DFT results

According to a mean-field microkinetic model on optB88-vdW//rev-vdW-DF2 (worse than guessing on published processes), thermal ALD of CoSi2 on Si-terminated CoSi2(111) from Co(iPr-dad)2, then SiH3N(CH3)2 (doses: 10 Pa for 2 s then 100 Pa for 10 s, with 5 s purges, iPr-dad: 1,4-diisopropyl-1,4-diazabutadiene) (remark: this model missed its lab check; growth from the precursor alone may be false; the model has no sink for the precursor's carbon, so any that stays limits growth; no growth of CoSi2, with solid SiC favoured; that may be false, as this functional puts deposition too far uphill) has a net growth per cycle (GPC) of Co at 100 °C of 0.00 atoms/nm² and a net growth per cycle (GPC) of Si at 100 °C of 0.00 atoms/nm².
According to a mean-field microkinetic model on RPBE//rev-vdW-DF2 (worse than guessing on published processes), thermal CoSi ALD on CoSi(100) (Co/Si termination) with the amidinate precursor Co(Me-amd)2 dosed before the co-reactant Si₂H₆ (doses: 10 Pa for 2 s then 100 Pa for 10 s, with 5 s purges, Me-amd: N,N'-dimethylacetamidinate) (remark: this model missed its lab check; growth from the precursor alone may be false; the precursor already loosens a ligand as it lands; the model has no sink for the precursor's carbon, so any that stays limits growth; unlimited, CVD-like growth from an endless supply of gas, off the film's composition, with solid C favoured; the amount may depend on the film's assumed reach) has a net growth per cycle (GPC) of Co at 200 °C of 180 atoms/nm² and a net growth per cycle (GPC) of Si at 200 °C of 360 atoms/nm².